| Formula | Symmetry | Method | Remark | Result |
|---|---|---|---|---|
| tantalum disilicide | Fddd, orthorhombic | HISS | without LO-TO splitting | top zone-centre optical mode 468 cm^-1 |
| KTlAg4Nb2S8 | Pm, monoclinic | PBE0 | - | calculated bandgap energy 3.45 eV |